Q: What does DFT-r2SCAN give for vacancy-ordered double perovskite Cs2PbCl6 (space group Fm-3m, no. 225)?
A: The formation energy is -1.6 eV/atom.

Q: What does DFT-PBEsol give for Ag9In5 (space group P3m1)?
A: The formation energy is 0.1 eV/atom.

Task: estimate the optB88-vdW result for BiSbSe2Te (space group R3m, no. 160).
Answer: formation energy -0.3 eV/atom

Q: What does PBE+U give for CuHgMnO4 (copper mercury manganese oxide) (space group Cmcm, no. 63)?
A: The formation energy is -1.0 eV/atom.

Task: estimate the PW91 result for SrSc2HfO6 (space group P4/mmm) (remark: doubtful: it includes the strain energy of another functional's geometry).
Answer: formation energy -2.9 eV/atom

Q: What does DFT-r2SCAN give for Cs2NaAgF6 (cesium sodium silver fluoride) (space group Fm-3m, no. 225)?
A: The formation energy is -2.3 eV/atom.

Task: estimate the revTPSS result for Nb2WMoS8 (niobium tungsten molybdenum sulfide) (space group Pmm2, no. 25) (remark: doubtful: it includes the strain energy of another functional's geometry).
Answer: formation energy -1.0 eV/atom

Task: estimate the SevenNet-l3i5 (machine-learned potential) result for the Sr-Ag-Bi compound SrAg4Bi2 (space group R-3m, no. 166).
Answer: formation energy -0.2 eV/atom

Q: What does PET-MAD-S 1.6 (machine-learned potential) give for AgInTe2 (silver indium telluride) (space group R-3m, no. 166)?
A: The formation energy is -0.3 eV/atom.
In the lab, AgInTe2 (I-42d) shows a formation enthalpy of -123 kJ/mol.

Task: estimate the PET-MAD-S 1.6+D3(BJ) (machine-learned potential) result for MgCdZn2Se4 (space group Pm).
Answer: formation energy -1.0 eV/atom

Q: What does SevenNet-l3i5 (machine-learned potential) give for Al3Ti2N3O4 (space group I-4m2)?
A: The formation energy is -1.4 eV/atom.

Task: estimate the DFT-PBE result for BAlNSb (space group Pmm2, no. 25).
Answer: formation energy 0.0 eV/atom

Q: What does DFT-PBE give for TaWMo2N2 (space group P21/m) (remark: doubtful: it includes the strain energy of another functional's geometry)?
A: The formation energy is -0.4 eV/atom.

Task: estimate the MACE-MPA-0 (machine-learned potential) result for VHfTaSe6 (vanadium hafnium tantalum selenide) (space group P3m1, no. 156) (remark: doubtful: it includes the strain energy of another functional's geometry).
Answer: formation energy -0.9 eV/atom

Q: What does SevenNet-0+D3(BJ) (machine-learned potential) give for ScCu2InO4 (space group C2/m)?
A: The formation energy is -1.8 eV/atom.

Q: What does DFT-PBE give for Nb2AlC MAX phase (space group P63/mmc)?
A: The formation energy is -0.6 eV/atom.

Q: What does DFT-PBEsol give for RuNi (space group P-3m1)?
A: The formation energy is 0.1 eV/atom.

Task: estimate the PET-OMat-S (machine-learned potential) result for Mg3Zn5S7Se (space group P3m1, no. 156).
Answer: formation energy -1.0 eV/atom

Q: What does WC give for ScInAl2Se6 (scandium indium aluminum selenide) (space group R3, no. 146) (remark: doubtful: it includes the strain energy of another functional's geometry)?
A: The formation energy is -0.9 eV/atom.

Q: What does DFT-PBE give for the Ru-Cu compound RuCu (space group P-6m2, no. 187)?
A: The formation energy is 0.3 eV/atom.

Task: estimate the MS2 result for NbWO4 (niobium tungsten oxide) (space group I-4m2, no. 119).
Answer: formation energy -2.1 eV/atom

Q: What does DFT (LDA) give for B27 TiSi (remark: doubtful: it includes the strain energy of another functional's geometry)?
A: The formation energy is -0.8 eV/atom.
Experiment gives it a formation enthalpy of -39.2 kcal/mol, or -0.85 eV/atom (orthorhombic).

Q: What does DFT-r2SCAN give for δ-GaSe (remark: doubtful: it includes the strain energy of another functional's geometry)?
A: The formation energy is -0.7 eV/atom.
Experiment gives GaSe (phase not stated) a formation enthalpy of -35 kcal/mol (298 K, combustion calorimetry).

Task: estimate the DFT-PBE result for Tb3Co4Ge4 (terbium cobalt germanide) (space group Fmm2, no. 42).
Answer: formation energy -0.6 eV/atom

Q: What does MACE-MPA-0 (machine-learned potential) give for Sn4CGe3 (space group Amm2, no. 38)?
A: The formation energy is 0.3 eV/atom.

Task: estimate the DFT-PBE result for the Sm-Ni-Hg compound Sm3Ni2Hg2 (space group Pnma, no. 62).
Answer: formation energy -0.3 eV/atom

Task: estimate the DFT-PBEsol result for Ba3Fe2O5Te (space group P4/mmm, no. 123).
Answer: formation energy -1.9 eV/atom

Q: What does PET-OMAD-S (machine-learned potential) give for an ultrathin sheet of ZrSSe?
A: The formation energy is -1.5 eV/atom.

Task: estimate the DFT-PBEsol result for SiSn (space group I-4m2, no. 119).
Answer: formation energy 0.3 eV/atom

Q: What does DFT-PBEsol give for Ti2Si3C5 (space group P3m1, no. 156) (remark: doubtful: it includes the strain energy of another functional's geometry)?
A: The formation energy is -0.1 eV/atom.

Q: What does PET-MAD-S 1.6 (machine-learned potential) give for CrB-type YSi?
A: The formation energy is -0.9 eV/atom.
Measurements on it find a formation enthalpy of -135 kJ/mol (298 K).

Task: estimate the DFT-PBEsol result for the Lu-Hg-Sn compound LuHgSn (space group F-43m, no. 216).
Answer: formation energy -0.3 eV/atom